Calculated properties

compound & symmetry & case & functional & valence band maximum below the vacuum level [eV] \\
\hline
BBaF$_{5}$ & Pmn2$_{1}$, No. 31 & (100) face, 5.0 Å slab & HSE06 & 10.54 \\